Density: theory against experiment

rhombohedral BiFeO3 (R3c): lab: 8.4 g/cm³; 8.38 g/cm³ (bulk); 8.331 g/cm³ (perovskite, from unit-cell volume) | calculated: HSE06+D3 8.57 g/cm³; PBE 8.127 g/cm³; r2SCAN+U+rVV10 8.42 g/cm³; PBEsol 8.586 g/cm³; r2SCANh 8.37 g/cm³; r2SCAN 8.34 g/cm³; HSE06 8.276 g/cm³; r2SCAN+rVV10 8.48 g/cm³
Cr3P (I-4): lab: 6.2 g/cm³ (tetragonal); 6.51 g/cm³ (X-ray); 6.501 g/cm³ (X-ray) | calculated: PBEsol 6.92 g/cm³; r2SCAN 6.01 g/cm³
α-BiB3O6 (C2): lab: 4.9 g/cm³; 5.01 g/cm³; 5.033 g/cm³ (α, single crystal); 4.896 g/cm³ | calculated: HSE06 4.72 g/cm³; PBE 4.512 g/cm³; r2SCAN+D4 5.09 g/cm³; rev-vdW-DF2 4.97 g/cm³; HSEsol 4.95 g/cm³; r2SCANh 4.95 g/cm³; r2SCAN 4.93 g/cm³; PBEsol 4.834 g/cm³
Ba4GeAs4 (P-43n): lab: 5.04 g/cm³ (single crystal, measured density) | calculated: r2SCAN 5.01 g/cm³; HSE06 5.02 g/cm³; r2SCAN+rVV10 5.09 g/cm³